DFT results

We ran PET-OMAD-S (machine-learned potential) on Hf4NbC3N2 (Imm2) and found that its lowest optical phonon at the zone centre (negative if imaginary) is 98.22 cm⁻¹.